Computed values

Formula  Space group  Case  Method  Formation energy from the elements [eV per atom]  measured
cubic Ir3In3As4 (iridium indium arsenide)  Im-3m, No. 229  -  r2SCAN+rVV10  -0.3  -
trigonal CsSbSe2  P-3m1, No. 164  -  r²SCAN  -0.8  -
Pd4Se  P-421c  -  r²SCAN  -0.2  -
BaCaLuHO3  Pnma  -  r²SCAN  -2.8  -
tetragonal MgRu2ZnSi2 (magnesium ruthenium zinc silicide)  P-4m2, No. 115  -  r²SCAN  -0.3  -
orthorhombic Ba2PbMoO6 (barium lead molybdenum oxide)  Cmc2_1, No. 36  -  r²SCAN  -2.4  -
monoclinic K3NaZr2Te6 (potassium sodium zirconium telluride)  C2/m, No. 12  -  r2SCAN+rVV10  -1.2  -
tetragonal CsLiPt8Cd2In13  P4/nmm, No. 129  -  r2SCAN+rVV10  -0.5  -
BaNbReO7  R-3  -  r²SCAN  -2.6  -
Cs4MgAl3Si4  P-42m  -  r²SCAN  -0.1  -
monoclinic Sc2Ti4N5 (scandium titanium nitride)  C2/m, No. 12  -  r²SCAN  -1.9  -
Ag5Al6O12  P-62m  -  r²SCAN  -2.2  -
LiLa2YTa2O8F4  P2/c  -  r²SCAN  -3.7  -
orthorhombic Sc3CoC4 (scandium cobalt carbide)  Immm, No. 71  -  r²SCAN  -0.5  -
orthorhombic Fe7NiAuB8 (iron nickel gold boride)  Pmmn, No. 59  -  r²SCAN  -0.2  -
tetragonal Ta3Se (tantalum selenide)  P4/nmm, No. 129  -  r2SCAN+rVV10  -0.4  -
monoclinic MoPd2 intermetallic  C2/m, No. 12  -  r²SCAN  0.0  -
tetragonal La2Zr2O5S2  I4/mmm, No. 139  -  r²SCAN  -3.4  -
tetragonal K2NiO2 (potassium nickel oxide)  I4/mmm, No. 139  -  r2SCAN+U  -1.3  -
monoclinic Ag2Ge2O7  C2/c, No. 15  -  r²SCAN  -0.9  -
rhombohedral PbZrO3  R3c, No. 161  -  r²SCAN  -2.7  -
monoclinic Ru4SbAs3  Pm, No. 6  -  r²SCAN  -0.2  -
rhombohedral CaAl2Te3S  R3m, No. 160  -  r²SCAN  -1.1  -
La3LuMo6O24  P1  no spin  r2SCANh  -2.7  -
monoclinic Li6Mg2Cd3ZnTe6Br6  Pm, No. 6  -  r²SCAN  -1.2  -
monoclinic ZnUZr22O24N16  Pm, No. 6  -  r2SCANh  -2.8  -
Co48Si23C  Pm  -  r²SCAN  -0.3  -
MgAu14Ga  P4/mmm  -  r²SCAN  -0.1  -
rhombohedral Zn2Mo3O8 (zinc molybdenum oxide)  R-3m, No. 166  -  r²SCAN  -2.0  -
AlSnTaO6  P42nm  -  r²SCAN  -2.7  -
rhombohedral MgSO4  R-3c, No. 167  -  r²SCAN  -2.1  MgSO4 (Cmcm): formation enthalpy = -1284.9 kJ/mol (298 K)
orthorhombic GaAsO4  C222_1, No. 20  -  r²SCAN  -1.6  GaAsO4 (P3121): formation enthalpy = -1.739 eV/atom (298 K)